We ran r2SCAN+D3(BJ)-ATM on B6AsP3Sb2 (No. 1) (remark: doubtful: it includes the strain energy of another functional's geometry) and found that its formation enthalpy is -0.09 eV atom⁻¹. We ran DFT-PBEsol on Ga3AlAs4 (P3m1) and found that its formation enthalpy is -0.33 eV atom⁻¹. We ran DFT (r2SCAN) on Cu3ScIn2O6 (No. 12) and found that its formation enthalpy is -1.76 eV atom⁻¹. When MgGa2 (No. 189) is calculated with r2SCAN+SOC, the formation enthalpy is 0.01 eV atom⁻¹. Experiment gives MgGa2 (phase not stated) a formation enthalpy of -27.72 kJ/mol (derived from measured fusion and liquid mixing enthalpies, fusion and mixing calorimetry).